Computed values

rVV10 predicts that ScB2N3 (R32) has a calculated band gap of 0.00 eV.